Simulation summary

Compound  System  Theory  Remark  Electric quadrupole coupling constant C_Q of the O-17 nucleus [MHz]
amorphous InGaZnO4  O atom (bonded to 2 In and 1 Zn; 3.11 Å from the defect) at interstitial H (charge +1; as a hydroxyl; nearest metals Zn at 2.4 Å, Zn at 2.5 Å, Zn at 2.5 Å, In at 2.7 Å and Ga at 2.9 Å)  LAK on r²SCAN geometries  such values missed their lab check; a learned potential made the glass  4.67